Simulation summary

Sc2AsTe [P63/mmc], -1% biaxial strain parallel to (0001) / DFT-PBEsol / density of states within about 0.2 eV of the Fermi level 0.508 states/eV per atom / energy relative to the unstrained cell 1.789 meV/atom / mean in-plane stress, positive in tension -1.369 GPa
Sc3SeP2 [Immm] / mBEEF / density of states within about 0.2 eV of the Fermi level 0.294 states/eV per atom